DFT results

| compound | symmetry | system | theory | remark | result |
|---|---|---|---|---|---|
| LiOH | P4/nmm | sheet, 2 layers | HSE06@PBE | - | ionization energy 6.4 eV |
| rhombohedral NaNdS2 (sodium neodymium sulfide) | R-3m | (11-20)-oriented surface, 4.1 Å thick | r2SCAN | - | ionization energy 5.2 eV |
| tetragonal YScPb intermetallic | I4/mmm | (100)-oriented surface, 4.5 Å thick | rev-vdW-DF2 | - | work function 3.4 eV |
| trigonal ordered In0.25Al0.75N | P3m1 | (11-20)-oriented surface, 6.4 Å thick | PBEsol | - | mean distance to the nearest neighbour 1.861 Å; distance between the film's outermost nuclei 5.410 Å; shortest distance between two atoms 1.783 Å |
| xenotime YPO4 | I41/amd | N substituting for O, 1 in 24 | r2SCAN | - | lattice constant a 6.921 Å; lattice constant c 6.036 Å; mean distance from the doped site to its nearest neighbour 1.625 Å; change in volume per atom 0.673 % |
| MgZnO2 | P-6m2 | N substituting for O (next to 3 Mg and 2 Zn), 25% N | r2SCAN | - | lattice constant a 3.537 Å; lattice constant c 4.182 Å; mean distance from the doped site to its 5 nearest neighbours 2.046 Å; change in volume per atom 1.534 % |
| InGaB6N4P4 | Cm | - | PET-OMAD-S (machine-learned potential) | - | bulk modulus 136 GPa |
| LiAg3 | I4/mmm | (100) surface, 4.0 Å film | PBEsol+SOC | doubtful: the k-mesh, or the interpolation on it, may be too coarse | density of states within about 0.2 eV of the Fermi level 0.197 states/eV per atom |